Simulation summary

compound & space group & theory & remark & enthalpy of mixing ΔH$_{mix}$ from the I4mm end members Pb$_{3}$SSeTe and Sn$_{3}$SSeTe [meV/atom] \\
\hline
Pb2SnSSeTe & Amm2, #38 & HSE06 & doubtful: the cell and its end members may not have kept one structure & -1.752 \\